Calculated properties

hydroxylated wurtzite ZnO(0001), with 5.6 bridging OH per nm², ordered monolayer of the silanetriol C10H7F17O3Si (O-H* + R-Si(OH)3 → O-Si(OH)2R* + H2O, R = 1H,1H,2H,2H-perfluorodecyl), 3.7 molecules per nm², 2 per cell by rev-vdW-DF2 (remark: this kind of calculation missed its lab check; the polar slab has an unscreened field; such tilts were far too large; the silanes aren't cross-linked; protons moved, so the layer isn't quite the equation's product; includes a rearrangement of the surface) => average tilt of the tails away from the perpendicular to the surface 19 °
bare Al(111), ordered monolayer of the phosphonic acid C11H23O3P (R-PO(OH)2 → RPO3H* + ½ H2, R = undec-10-enyl), 4.15 molecules per nm², 2 per cell by rev-vdW-DF2 (remark: this kind of calculation missed its lab check; such tilts were far too large) => average tilt of the tails away from the perpendicular to the surface 41.5 °
unmodified ZrN (100) surface, ordered monolayer of the amine C12H27N (R-NH2 → RNH2*, R = dodecyl), 3.82 molecules per nm², 2 per cell by rev-vdW-DF2 (remark: this kind of calculation missed its lab check; such tilts were far too large) => average tilt of the tails away from the perpendicular to the surface 49 °
bare TiN(100), ordered monolayer of the sulfonic acid C4H10O3S (R-SO3H → RSO3* + ½ H2, R = butyl), 4.48 molecules per nm², 2 per cell by rev-vdW-DF2 (remark: this kind of calculation missed its lab check; such tilts were far too large) => average tilt of the tails away from the perpendicular to the surface 37 °
pristine (0001) facet of Co, ordered monolayer of the sulfonic acid C6H6O3S (R-SO3H → RSO3* + ½ H2, R = phenyl), 3.81 molecules per nm², 2 per cell by rev-vdW-DF2 (remark: this kind of calculation missed its lab check; such tilts were far too large) => average tilt of the tails away from the perpendicular to the surface 3 °
unmodified AlN (10-10) surface, ordered monolayer of the carboxylic acid C19H38O2 (R-COOH → RCOO* + H*, R = octadecyl, H* on a surface anion), 4.32 molecules per nm², 2 per cell by rev-vdW-DF2 (remark: this kind of calculation missed its lab check; such tilts were far too large) => average tilt of the tails away from the perpendicular to the surface 39 °
unmodified MgO (100) surface, ordered monolayer of the alcohol C8H18O (R-OH → RO* + H*, R = octyl, H* on a surface anion), 4.55 molecules per nm², 2 per cell by rev-vdW-DF2 (remark: this kind of calculation missed its lab check; such tilts were far too large; protons moved, so the layer isn't quite the equation's product) => average tilt of the tails away from the perpendicular to the surface 39 °
pristine (110) facet of Cu, ordered monolayer of the amine C10H6F17N (R-NH2 → RNH2*, R = 1H,1H,2H,2H-perfluorodecyl), 3.72 molecules per nm², 2 per cell by rev-vdW-DF2 (remark: this kind of calculation missed its lab check; such tilts were far too large) => average tilt of the tails away from the perpendicular to the surface 23 °
unmodified RuAl (110) surface, ordered monolayer of the phosphonic acid C12H11O3P (R-PO(OH)2 → RPO3H* + ½ H2, R = biphenyl-4-yl), 3.99 molecules per nm², 2 per cell by rev-vdW-DF2 (remark: this kind of calculation missed its lab check; r2SCAN+rVV10's magnetism here may be an artefact; such tilts were far too large) => average tilt of the tails away from the perpendicular to the surface 14 °
pristine (111) facet of Rh, ordered monolayer of the alkyne C10H18 (R-C≡CH → RCC* + ½ H2, R = octyl), 4.6 molecules per nm², 2 per cell by rev-vdW-DF2 (remark: this kind of calculation missed its lab check; such tilts were far too large) => average tilt of the tails away from the perpendicular to the surface 36.5 °
clean (101) facet of anatase-phase TiO2, ordered monolayer of the phosphonic acid C11H26NO3P (R-PO(OH)2 → RPO3H* + H*, R = 11-aminoundecyl, H* on a surface anion), 5.17 molecules per nm², 2 per cell by rev-vdW-DF2 (remark: this kind of calculation missed its lab check; such tilts were far too large; protons moved, so the layer isn't quite the equation's product) => average tilt of the tails away from the perpendicular to the surface 25.5 °
bare SnO2(110) in the rutile structure, ordered monolayer of the thiol C6H5F9S (R-SH → RS* + H*, R = 1H,1H,2H,2H-perfluorohexyl, H* on a surface anion), 1.86 molecules per nm², 2 per cell by rev-vdW-DF2 (remark: this kind of calculation missed its lab check; sensitive to the slab's thickness; such tilts were far too large) => average tilt of the tails away from the perpendicular to the surface 64 °